Simulation summary

HSE06 + SOC predicts that electrons as charge carriers in PtSr2O3 (Immm) has a Seebeck coefficient at 300 K (doping 1e+18 per cm³) of -622 μV/K, a Seebeck coefficient at 300 K (doping 1e+19 per cm³) of -423 μV/K, a Seebeck coefficient at 300 K (doping 1e+20 per cm³) of -225 μV/K and a Seebeck coefficient at 300 K (doping 1e+21 per cm³) of -49 μV/K.